r²SCAN run on SrCaNI [P63mc] finished: bulk modulus B = 50 GPa